Computed values

compound & space group & case & method & remark & result \\
\hline
initially bare Ir(111), after adsorbing 11.8 S per nm² & - & removal of one surface atom as Ir(g), 0.76 nm² cell & rev-vdW-DF2//r2SCAN+rVV10 & not checked against measurements; a rebuilt layer, which a real surface needn't reach; an upper bound & removal energy (at the easiest site found, with any ligands taken from the surface) 8.38 eV \\
clean Cu(111) & - & H2 adsorbed on a full inhibitor layer of pivalic acid (bound by tBuCOOH → C5H9O2* + ½ H2; 3.4 per nm²), surface cell area 1.48 nm² & transition-state theory on r2SCAN+rVV10 & this method missed its lab check on layers' densities and losses & Arrhenius activation energy of molecular desorption (250 °C) 0.14 eV; log10 of the prefactor of molecular desorption in s⁻¹ (250 °C) 14.4; log10 of the rate constant of molecular desorption in s⁻¹ (150 °C) 12.6; log10 of the rate constant of molecular desorption in s⁻¹ (250 °C) 13.0 \\
gas-phase dissociative ionization e⁻ + Te(OMe)2 → Te(OMe) + OCH3⁺ (rearranged) + 2 e⁻ & - & - & B2GP-PLYP-D3(BJ)//ωB97X-D3(BJ) & not checked against measurements & thermochemical threshold energy at 0 K 9.53 eV \\
the aqueous cleavage of the Si-O bond of Si(NHSiH3)(OSiH3)(OH)-OSiH3 (a cluster model of silicon oxynitride) by HF with H3O⁺ & - & 3 further explicit waters, etchant at 1 mol/L, its parts already together, an alternative to the lowest path found, associative path & LC-ωPBE-D3(BJ)/SMD//B3LYP-D4 & this method missed its lab check & Gibbs energy barrier at 25 °C (largest rise from the reactants or any minimum reached first) 48.9 kJ/mol \\
initially bare NiAl(110), after adsorbing 4.3 F per nm² & - & 0.92 nm² cell & r2SCAN+rVV10 & a rebuilt layer, which a real surface needn't reach & number of broken back bonds in the cell 7 \\
wurtzite ZnO & - & Sn_{i} diffusion, path: the lowest for long-range travel within one plane, charge +2 & HSE06 & a rival form or path lies close; not checked against measurements & migration volume (positive if pressure raises the barrier) -2.6 Å³; slope of the migration barrier with tensile biaxial strain in the (001) plane 47 meV/%; slope of the migration barrier with tensile strain under uniaxial stress along [100] (minimum over orientations) -3 meV/%; slope of the migration barrier with tensile strain under uniaxial stress along [100] (maximum over orientations) 46 meV/% \\
Ge(100)-(2×1) with 0.5 ML OH and 0.5 ML H (one of each on every dimer, OH all on one side of the row) & - & band of the symmetric Si-C stretch of CH3 bonded to Si (one mode per cell) at the reacting site after the step O-H* + SiMe3(NMe2) → O-SiMe3* + HNMe2, 1.3 nm² surface cell & rev-vdW-DF2 & the product may have lower forms & mean length of the stretching bonds 1.874 Å \\
amorphous SiO2 surface with OH at an areal density of 4.1 nm⁻² & - & Hf atom (in C7H11HfN; bonded to N and 5 C, and to 2 O of the surface) of the adsorbed product of the step O-H* + O-Hf(C5H5)(NMe2)2* → (O)2Hf(C5H5)(NMe2)* + HNMe2 (earlier: HfCp(NMe2)3 binds at O-H and loses NMe2 as HNMe2), surface coverage 0.69 nm⁻² & r2SCAN ΔSCF on r2SCAN+rVV10 geometries & its lab check passed, but had no case like this; one small patch, and a learned potential made the glass; the surface is metastable, as it has a lower form; its calibration, in a metal, may not carry over; the product may have lower forms; less sure for a transition metal in a compound & core-level Hf 4f7/2 binding energy (from the vacuum level of the adsorbate-free surface, calibrated to one measured line) 22.43 eV \\
beryllium–strontium neutral-atom pair in isolation & - & state: lowest found, ratio: interaction energy / unscreened nuclear repulsion energy & scalar-relativistic r2SCAN & not checked against measurements & screening function (0.8 Å apart) 0.0346; screening function (0.9 Å apart) 0.0260; screening function (1 Å apart) 0.0194; screening function (1.1 Å apart) 0.0144; screening function (1.2 Å apart) 0.0107; screening function (1.3 Å apart) 0.00812 \\
tetragonal (P4mm) PbZr0.5Ti0.5O3(001) sandwiched between short-circuited Cu(001) electrodes & - & 17 cation planes thick, ending in PbO, ordered alloy, fcc Cu strained to fit the film, single domain & PBEsol on r2SCAN+rVV10 geometries & not checked against measurements; an interface reacted & out-of-plane electric field in the film (negative if it opposes the polarization) -0.4 MV/cm \\
the product complex of the gas-phase ligand exchange Rh(C2H4)2(acac) + Al(CH3)3 → Rh(C2H4)2(CH3) + Al(acac)(CH3)2 & - & singlet; acac: acetylacetonate & PBE0-D3(BJ)//ωB97X-D3(BJ) & not checked against measurements & enthalpy at 298 K relative to the separated reactants -143.7 kJ/mol \\
β-Si3N4 & No. 176 & vanadium dopant on a silicon site, total magnetic moment 0 μB for q = +1 and 1 μB for q = 0 & DD-r2SCAN & - & transition level above valence band (+1/0) 1.44 eV; transition level below conduction band (+1/0) 5.51 eV \\
uncoated TiN(100) substrate & - & ordered monolayer of the phosphonic acid C2H7O3P (R-PO(OH)2 → RPO3H* + ½ H2, R = ethyl), grafting density 4.48 molecules/nm², 2 per simulation cell & rev-vdW-DF2 & not checked against measurements & reaction energy per molecule (from the uncoated surface and the gas, negative if favourable) -3.17 eV; reaction energy per area (from the uncoated surface and the gas, negative if favourable) -14.2 eV/nm²; work function of the uncoated surface 3.18 eV \\
gas-phase reaction Al(CH3)3 + Si(NH2)4 → Al(NHSi(NH2)3)(CH3)2 + CH4 & - & second reactant: a molecular model of an amino group; surface modeled: silicon nitride & ωB97X-D3(BJ) & - & activation entropy at 298 K and 1 bar (from separated reactants, singlet path) -168.3 J/(mol K); zero-point contribution to the activation enthalpy (from separated reactants, singlet path) -2.5 kJ/mol \\
Cd3Au & No. 185 & r²SCAN geometry & PBEsol + Boltzmann transport with a constant mean free path & the same calculation in r2SCAN missed its lab check & ordinary weak-field Hall coefficient at 295 K (negative if electron-like) (field along a) 2.64 ×10⁻¹⁰ m³/C; ordinary weak-field Hall coefficient at 295 K (negative if electron-like) (field along c) -2.07 ×10⁻¹⁰ m³/C; ordinary weak-field Hall coefficient at 295 K (negative if electron-like) (averaged over directions) 1.07 ×10⁻¹⁰ m³/C \\
Al(CH3)2Cl2* dissociation into Al(CH3)Cl2* and CH3* on the Al/Co-terminated CoAl(110) surface & - & - & RPBE//rev-vdW-DF2 & this method puts whole depositions too far uphill; a bond is so stretched that an adsorbate may be little more than its pieces; a pose with a barely broken bond is lower & reaction energy (each species adsorbed separately) -0.21 eV \\
gaseous SiMe3(NEt2) & - & name: (diethylamino)trimethylsilane & r2SCAN-D4//ωB97X-D3(BJ) & not checked against measurements & vertical ionization energy 7.42 eV; adiabatic ionization energy 7.10 eV \\
niobium–palladium neutral-atom pair in isolation & - & lowest-lying state found, unrestricted orbitals & scalar-relativistic r2SCAN & - & expectation value of S² (0.3 Å apart) 0.76; expectation value of S² (0.35 Å apart) 3.76; expectation value of S² (0.4 Å apart) 0.75; expectation value of S² (0.45 Å apart) 1.41; expectation value of S² (0.5 Å apart) 8.75; expectation value of S² (0.6 Å apart) 8.75 \\
amorphous mixed oxide of indium, gallium and zinc in the atomic proportions 10:1:1 & - & In atom (bonded to 6 O; to 5 O without the defect; 3.37 Å from the defect) at an O vacancy (charge +2; the missing O was bonded to 3 In; nearest metals In at 2.3 Å, In at 2.3 Å, In at 2.5 Å, In at 3.1 Å and In at 3.2 Å) & r2SCAN & not checked against measurements; a learned potential made the glass; without the cell's charged background, about 0.2 eV higher per unit of positive charge; with the core hole its sign may differ & initial-state In 1s binding-energy shift (relative to its element's mean in the defect-free film) -0.13 eV; initial-state In 1s binding-energy shift (relative to the same atom without the defect) -0.16 eV \\
sublimation Zn2(C5H11N2)4(s) → Zn2(C5H11N2)4(g) (C5H11N2 has SMILES C=C(C)[N-]N(C)C) & - & molecular lattice, space group P21, primitive-cell Z = 2 & rev-vdW-DF2 & this method missed its lab check on differences between like compounds; this functional's sublimation energies depend on the pseudopotentials & static sublimation energy (no vibrations) 150.1 kJ/mol; sublimation enthalpy at 298 K (estimated as the static energy minus 2RT) 145.1 kJ/mol; energy to separate the crystal into unrelaxed molecules 157.9 kJ/mol; energy change of a free molecule on relaxing from its shape in the crystal -7.8 kJ/mol \\
cubic Dy2O3 & - & boron dopant on a dysprosium site, Wyckoff 8a site, 6-fold coordinated by O, mean neighbour distance 2.28 Å & DD-RSH-CAM & the carriers may be the host's own; a charge may not be stable; the host's gap may be too wide; 4f levels left out & transition level above valence band (+4/+3) 1.63 eV; transition level below conduction band (+4/+3) 5.11 eV \\
one He atom on free-standing graphene with a Stone-Wales defect & - & at the vdW adsorption minimum & r2SCAN+rVV10 & - & distance from the sheet's mid-plane 2.86 Å; lateral distance from the defect's centre 1.72 Å; Bader charge of He 0.00 e; shortest distance from the guest He to the sheet's C 3.31 Å; largest displacement of an atom of the sheet 0.01 Å; net spin moment 0.00 μB \\
SiBr4_ads → SiBr3_ads + Br_ads on silicon-terminated Mo3Si(110) & - & - & RPBE//rev-vdW-DF2 & not checked against measurements & reaction energy (each species adsorbed separately) -1.33 eV \\
Al-doped tetragonal (P42/nmc) ZrO2 with Al on 6.25% of cation sites and compensating vacancies on 1.56% of O sites & - & -3% biaxial strain relative to the polar phase's (111) plane, lowest-energy orientation for this phase, one Zr30Al2O63 SQS cell & r2SCAN & the same calculation in r2SCAN+rVV10 missed its lab check & energy relative to the antipolar Pbca film -47.6 meV per formula unit \\